Calculated properties

C14H10BrNO2 (Cc) was studied in r²SCAN+rVV10, where its modulus of elasticity in shear equals 5.5 GPa, its Young's modulus equals 14.4 GPa, its Poisson's ratio equals 0.30, its mass density equals 1.69 g/cm^3, its modulus of hydrostatic compression equals 11.9 GPa and its universal anisotropy factor AU equals 1.5.